TaAl$_{3}$ [I4/mmm, #139], D0₂₂-type, tensile strain along [101] with all other stress components relaxed; RPBE (remark: the same calculation in r2SCAN missed its lab check); ideal strength in tension (first peak of the true stress vs. strain curve): 17.4 GPa
fcc Cu Σ5(310)[001] symmetric tilt grain boundary with substitutional Al, one Al atom per 0.20 nm² of GB area, tension normal to the GB at 0 K, lateral lattice parameters fixed, 40-site bicrystal, minimum width 3.6 Å, GB spacing 12 Å; DFT-r2SCAN (remark: not checked against measurements; usually a few % past an instability); ideal strength in tension, taken as the highest normal stress: 19.2 GPa
Rh2Si [Pnma], Co2Si-type structure, axes b < a < c, in tension along [001], other stresses relaxed; RPBE (remark: the same calculation in r2SCAN missed its lab check); ideal strength in tension (first peak of the true stress vs. strain curve): 9.83 GPa
ZrB$_{2}$ [P6/mmm, #191], AlB$_{2}$-type phase, stretched in the [0001] direction under uniaxial stress conditions; RPBE (remark: the same calculation in r2SCAN missed its lab check); ideal strength in tension (first peak of the true stress vs. strain curve): 51.3 GPa
Si$_{3}$N$_{4}$ [P31c, #159], α-Si$_{3}$N$_{4}$ structure type, [0001] uniaxial tensile loading, transverse and shear stresses relaxed; DFT-r2SCAN (remark: this method missed its lab check); ideal strength in tension (first peak of the true stress vs. strain curve): 61.6 GPa; ideal strength to Young's modulus ratio: 0.146
Σ7 (321)[$\bar{1}$11] symmetric tilt boundary in fcc Au doped substitutionally with K, one K atom per 0.32 nm² of GB area, tension normal to the GB at 0 K, lateral lattice parameters fixed, 44-site bicrystal, minimum width 5.1 Å, GB spacing 12 Å; RPBE (remark: not checked against measurements; a rearranged structure's, as it gave way in part first, so it may depend much on the loading steps; usually a few % past an instability); ideal strength in tension, taken as the highest normal stress: 4.6 GPa
AlAs [F$\bar{4}$3m, #216], pulled along [100] under a steady isostatic pressure of 4 GPa, otherwise free to deform, stress and strain zeroed after pressurization; DFT-PBEsol (remark: not checked against measurements; in r2SCAN an instability sets in before the peak); ideal strength in tension (first peak of the true stress vs. strain curve): 24.4 GPa; engineering tensile strain at peak stress: 29 %
Sn [I41/amd], white-tin-type structure, in tension along [001], other stresses relaxed; RPBE (remark: the same calculation in r2SCAN missed its lab check; in r2SCAN an instability sets in before the peak); ideal strength in tension (first peak of the true stress vs. strain curve): 3.51 GPa
SiO2 [P41212], α-cristobalite structure, in tension along [100], other stresses relaxed; RPBE (remark: the same calculation in r2SCAN missed its lab check; the crystal gives way abruptly); ideal strength in tension (first peak of the true stress vs. strain curve): 41.5 GPa
WC [P-6m2], WC-type structure, under a constant hydrostatic pressure of 8 GPa, in tension along [2-1-10], other stresses relaxed, stress and strain counted from the hydrostatic state; DFT-PBEsol (remark: not checked against measurements); ideal strength in tension (first peak of the true stress vs. strain curve): 69.2 GPa; engineering tensile strain at peak stress: 22.5 %
BaSnO$_{3}$ [Pm$\bar{3}$m, #221], cubic perovskite structure, stretched along [100] with the remaining stresses relaxed to zero; RPBE (remark: the same calculation in r2SCAN missed its lab check; in r2SCAN an instability sets in before the peak); ideal strength in tension (first peak of the true stress vs. strain curve): 14.8 GPa
BN [P6$_{3}$mc, #186], WZ, [10$\bar{1}$0] tension, other σ$_{ij}$ = 0; DFT-PBEsol (remark: the same calculation in r2SCAN missed its lab check); ideal strength in tension (first peak of the true stress vs. strain curve): 72.0 GPa
P [Cmce, #64], black phosphorus structure, a < c < b, uniaxial tension along [100], other stresses relaxed; HSE06 on r²SCAN+rVV10 geometries (remark: the same calculation in r2SCAN+rVV10 missed its lab check; in r2SCAN+rVV10 an instability sets in before the peak); ideal tensile strength σ$_{IT}$ at the strain of peak r2SCAN+rVV10 stress: 23.7 GPa
perfect crystal of C11b MoSi2, strained along the (101) normal at 0 K, transverse cell clamped, shear-free, in the smallest cell so no slip can occur; RPBE (remark: not checked against measurements); ideal strength in tension, taken as the highest normal stress: 38.4 GPa
Ru [P63/mmc], ordered alloy with S on 1 of 16 Ru sites, neutral Ru15S cell of symmetry Pm, in tension along [0001], other stresses relaxed; RPBE (remark: not checked against measurements; the cell distorts with no load, and only one orientation of that was followed; earlier instabilities weren't tested; the pure host has one before its peak); ideal strength in tension (first peak of the true stress vs. strain curve): 26.5 GPa; engineering tensile strain at peak stress: 10 %; change in ideal tensile strength relative to the pure host: -33.4 %
GaSb [F$\bar{4}$3m, #216], relaxed [111] tensile loading at a fixed hydrostatic pressure of −2 GPa, stress and strain measured from equilibrium at that pressure; DFT-r2SCAN (remark: not checked against measurements); ideal strength in tension (first peak of the true stress vs. strain curve): 7.56 GPa; engineering tensile strain at peak stress: 13.8 %
Mo [Im$\bar{3}$m, #229], ordered Pd-for-Mo substitution (1 per 16 Mo sites), Mo$_{15}$Pd cell in Pm-3m, no net charge, uniaxial-stress tension in [100], other stress components zero; DFT-PBEsol (remark: not checked against measurements; earlier instabilities weren't tested); ideal strength in tension (first peak of the true stress vs. strain curve): 22.0 GPa; engineering tensile strain at peak stress: 11.2 %; change in ideal tensile strength relative to the pure host: -27.1 %
ScN [Fm-3m], in tension along [100], other stresses relaxed; HSE06 on r²SCAN geometries (remark: the same calculation in r2SCAN missed its lab check; in r2SCAN an instability sets in before the peak); estimated ideal tensile strength σ$_{ideal}$ at the r2SCAN peak-stress strain: 23.4 GPa
TiAl$_{3}$ [I4/mmm, #139], D0₂₂-type, tensile strain along [100] with all other stress components relaxed; DFT-PBEsol (remark: the same calculation in r2SCAN missed its lab check); ideal strength in tension (first peak of the true stress vs. strain curve): 16.8 GPa
NbN [Fm$\bar{3}$m, #225], pulled along [100] under a steady isostatic pressure of 4 GPa, otherwise free to deform, stress and strain zeroed after pressurization; DFT-PBEsol (remark: not checked against measurements; in r2SCAN the structure is unstable, or nearly so, even before it's strained; earlier instabilities weren't tested); ideal strength in tension (first peak of the true stress vs. strain curve): 34.8 GPa; engineering tensile strain at peak stress: 12.5 %
V [Im$\bar{3}$m, #229], under [100] uniaxial tensile stress; RPBE (remark: the same calculation in r2SCAN missed its lab check; in r2SCAN an instability sets in before the peak); ideal strength in tension (first peak of the true stress vs. strain curve): 16.2 GPa
Rh [Fm-3m], in tension along [211], other stresses relaxed; RPBE (remark: the same calculation in r2SCAN missed its lab check; in r2SCAN an instability sets in before the peak); ideal strength in tension (first peak of the true stress vs. strain curve): 25.9 GPa
a perfect crystal of fcc Ir, pulled normal to (210) at 0 K with the lateral lattice held and no shear, in its smallest cell, which allows no slip; DFT-r2SCAN (remark: not checked against measurements); ideal strength in tension, taken as the highest normal stress: 48.3 GPa
IrAl$_{3}$ [P6$_{3}$/mmc, #194], Na$_{3}$As-type phase, stretched in the [10$\bar{1}$0] direction under uniaxial stress conditions; DFT-PBEsol (remark: the same calculation in r2SCAN missed its lab check; the crystal gives way abruptly); ideal strength in tension (first peak of the true stress vs. strain curve): 9.24 GPa
Ge$_{3}$N$_{4}$ [P6$_{3}$/m, #176], isostructural with β-Si$_{3}$N$_{4}$, [10$\bar{1}$0] tensile strain under uniaxial stress conditions; RPBE (remark: the same calculation in r2SCAN missed its lab check); ideal strength in tension (first peak of the true stress vs. strain curve): 34.1 GPa
IrO$_{2}$ [P4$_{2}$/mnm, #136], rutile-type structure, uniaxial tension along [110], other stresses relaxed; RPBE (remark: the same calculation in r2SCAN missed its lab check; in r2SCAN an instability sets in before the peak); ideal strength in tension (first peak of the true stress vs. strain curve): 28.3 GPa
TaSi$_{2}$ [P6$_{2}$22, #180], C40 phase, under uniaxial tensile stress along [0001]; DFT-r2SCAN (remark: this method missed its lab check; in r2SCAN an instability sets in before the peak); ideal strength in tension (first peak of the true stress vs. strain curve): 38.1 GPa; ideal strength to Young's modulus ratio: 0.086
TiN [Fm$\bar{3}$m, #225], ordered Ta-for-Ti substitution (1 per 8 Ti sites), neutral Ti7TaN8 cell of symmetry Fm-3m, in tension along [100], other stresses relaxed; DFT-PBEsol (remark: not checked against measurements; earlier instabilities weren't tested; the pure host has one before its peak); ideal strength in tension (first peak of the true stress vs. strain curve): 35.2 GPa; engineering tensile strain at peak stress: 12.5 %
VSi2 [P6222], C40 structure, in tension along [2-1-10], other stresses relaxed; RPBE (remark: the same calculation in r2SCAN missed its lab check); ideal strength in tension (first peak of the true stress vs. strain curve): 27.5 GPa
W [Im$\bar{3}$m, #229], ordered Ga-for-W substitution (1 per 16 W sites), W$_{15}$Ga cell in Pm-3m, no net charge, uniaxial-stress tension in [100], other stress components zero; RPBE (remark: not checked against measurements; earlier instabilities weren't tested); ideal strength in tension (first peak of the true stress vs. strain curve): 21.9 GPa; engineering tensile strain at peak stress: 12.5 %; change in ideal tensile strength relative to the pure host: -20.1 %